When an O atom (bonded to 1 In and 3 Zn; 2.99 Å from the defect) at an O vacancy (charge +2; the missing O was bonded to 2 In and 2 Zn; nearest metals Zn at 2.2 Å, In at 2.5 Å, Zn at 2.6 Å, In at 2.6 Å and Zn at 3.3 Å) in indium zinc oxide (amorphous, 1 In per 2 Zn) is calculated with r2SCAN (remark: such values missed their lab check; a learned potential made the glass), the nuclear quadrupole coupling constant C_Q of ¹⁷O is 2.98 MHz and the quadrupolar asymmetry is 0.54.
When an O atom (bonded to 2 In and 1 Zn; to 3 In and 1 Zn without the defect; 3.21 Å from the defect) at an O vacancy with one H 2.8 Å away (charge -1; as H on metal; the missing O was bonded to 2 In and 1 Zn; the metals nearest to the vacant site are In at 1.8 Å, Zn at 1.9 Å, In at 2.5 Å, Zn at 2.7 Å and In at 3.6 Å) in indium zinc oxide (amorphous, 5 In per 1 Zn) is calculated with LAK on r2SCAN geometries (remark: such values missed their lab check; a learned potential made the glass; it may ionize in a larger cell; metals trap two of the electrons, and in HSE06 such forms are almost never as stable as charge +1), the nuclear quadrupole coupling constant C_Q of ¹⁷O is 3.24 MHz.
When an O atom (bonded to 2 In and 2 Zn at 2.03 to 2.44 Å) in amorphous mixed oxide of indium, gallium and zinc in the atomic proportions 5:1:6 (undefected host, quenched structure no. 7) is calculated with r2SCAN (remark: such values missed their lab check; a learned potential made the glass), the nuclear quadrupole coupling constant C_Q of ¹⁷O is -2.47 MHz and the quadrupolar asymmetry is 0.75.
We ran HSE06 on r2SCAN geometries on an O atom (bonded to 2 Ga and 1 Zn; 2.99 Å from the defect) at an O vacancy (charge +2; the missing O was bonded to 3 Ga; nearest metals Ga at 2.0 Å, Ga at 2.2 Å, Ga at 2.2 Å, Ga at 3.1 Å and Ga at 3.6 Å) in gallium zinc oxide (amorphous, 5 Ga per 1 Zn) (remark: such values missed their lab check; a learned potential made the glass) and found that its nuclear quadrupole coupling constant C_Q of ¹⁷O is 5.48 MHz.
We ran r2SCAN on an O atom (bonded to 1 In and 2 Ga; 2.85 Å from the defect) at an O vacancy holding two H (charge 0; as two H on metals; the missing O was bonded to 1 In, 1 Ga and 1 Zn; nearest metals Ga at 1.7 Å, Zn at 2.1 Å, In at 2.3 Å, Ga at 3.3 Å and Ga at 3.7 Å) in amorphous mixed oxide of indium, gallium and zinc in the atomic proportions 1:4:1 (remark: such values missed their lab check; a learned potential made the glass) and found that its nuclear quadrupole coupling constant C_Q of ¹⁷O is 6.04 MHz and its quadrupolar asymmetry is 0.28.
When an O atom (bonded to 2 Ga and 1 Zn; 3.04 Å from the defect) at an O vacancy holding one H (charge +1; as H on metal; the missing O was bonded to 2 Ga and 1 Zn; nearest metals Ga at 1.8 Å, Zn at 2.1 Å, Ga at 2.7 Å, Ga at 3.6 Å and Ga at 3.6 Å) in gallium zinc oxide (amorphous, 2 Ga per 1 Zn) is calculated with LAK on r2SCAN geometries (remark: such values missed their lab check; a learned potential made the glass), the nuclear quadrupole coupling constant C_Q of ¹⁷O is 6.25 MHz.
We ran LAK on r2SCAN geometries on an O atom (bonded to 3 In; 1.81 Å from the defect) at interstitial H (charge -1; as a hydroxyl; nearest metals In at 2.6 Å, In at 2.7 Å, In at 2.7 Å, In at 2.8 Å and In at 2.9 Å) in amorphous In-Ga-Zn oxide (In:Ga:Zn = 2:3:1) (remark: such values missed their lab check; a learned potential made the glass; it may ionize in a larger cell; metals trap two of the electrons, and in HSE06 such forms are almost never as stable as charge +1; includes a lasting rearrangement of the glass) and found that its nuclear quadrupole coupling constant C_Q of ¹⁷O is 3.47 MHz.
We ran r2SCAN on an O atom (bonded to 3 Ga; 3.46 Å from the defect) at interstitial H (charge +1; as a hydroxyl; nearest metals Ga at 2.5 Å, Ga at 2.6 Å, In at 2.8 Å, Ga at 2.8 Å and In at 2.9 Å) in indium gallium oxide (amorphous, 1 In per 5 Ga) (remark: such values missed their lab check; a learned potential made the glass) and found that its nuclear quadrupole coupling constant C_Q of ¹⁷O is 4.14 MHz and its quadrupolar asymmetry is 0.89.
We ran r2SCAN on an O atom (bonded to 2 In and 1 Ga at 1.86 to 2.12 Å) in amorphous mixed oxide of indium, gallium and zinc in the atomic proportions 3:2:1 (undefected host, quenched structure no. 3) (remark: such values missed their lab check; a learned potential made the glass) and found that its nuclear quadrupole coupling constant C_Q of ¹⁷O is 6.06 MHz and its quadrupolar asymmetry is 0.36.
We ran HSE06 on r2SCAN geometries on an O atom (bonded to 3 Ga at 1.82 to 1.92 Å) in indium gallium oxide (amorphous, 1 In per 2 Ga) (undefected host, quenched structure no. 5) (remark: such values missed their lab check; a learned potential made the glass) and found that its nuclear quadrupole coupling constant C_Q of ¹⁷O is 5.22 MHz.
We ran LAK on r2SCAN geometries on an O atom (neighbours Zn at 1.95 Å (which has 4 O), In at 2.07 Å (5 O), In at 2.13 Å (5 O); 3.56 Å from the defect) at an O vacancy (charge 0; the missing O was bonded to 1 In and 3 Zn; nearest metals In at 1.5 Å, Zn at 1.9 Å, Zn at 2.2 Å, Zn at 2.9 Å and Zn at 3.3 Å) in amorphous In-Zn oxide (In:Zn = 1:1) (remark: such values missed their lab check; a learned potential made the glass) and found that its nuclear quadrupole coupling constant C_Q of ¹⁷O is 4.80 MHz and its quadrupolar asymmetry is 0.64.
We ran HSE06 on r2SCAN geometries on an O atom (bonded to 2 Ga and 2 Zn; to 1 Ga and 2 Zn without the defect; 2.69 Å from the defect) at an O vacancy (charge +2; the missing O was bonded to 1 Ga and 3 Zn; nearest metals Zn at 2.0 Å, Zn at 2.0 Å, Ga at 2.2 Å, Zn at 2.8 Å and Ga at 3.0 Å) in amorphous mixed oxide of indium, gallium and zinc in the atomic proportions 1:3:6 (remark: such values missed their lab check; a learned potential made the glass; includes a lasting rearrangement of the glass) and found that its nuclear quadrupole coupling constant C_Q of ¹⁷O is 2.46 MHz.